bare Mo(110), reaction MoCl5 → MoCl4* + Cl* at a full inhibitor layer of ethanethiol (bound by EtSH → C2H5S* + ½ H2; 5.9 per nm²), less one molecule per cell,, 1.54 nm² cell; rev-vdW-DF2//r2SCAN+rVV10 (remark: not checked against measurements; the inhibitors move aside, over an unknown barrier); reaction energy with the products still adsorbed, referenced to the separated reactants: -3.47 eV
I41/amd TiO₂ (anatase) as a freestanding (110) slab 18 cation layers thick, bare; one-shot HSE06 on r2SCAN+rVV10 orbitals and geometries (remark: not checked against measurements); surface energy σ (mean of both faces): 1.22 J m⁻²
surface reaction CH₂CO_ads → CH₂_ads + CO_ads over Ru(10-15); rev-vdW-DF2 (remark: not checked against measurements); reaction energy with each species adsorbed separately: -0.54 eV
fluorinated monoclinic HfO2(-111), with 18.3 F per nm², C atom (bonded to H, N and C; one of 2 alike) of intact adsorbed pyridine, coverage 0.76 per nm²; r2SCAN+rVV10 (remark: the surface is metastable, as it has a lower form; a bond of the surface opens); C–H bond length: 1.08 Å; C–N bond length: 1.34 Å; carbon–carbon bond length: 1.38 Å; perpendicular height above the outermost heavy atom of the adsorbate-free substrate: 0.9 Å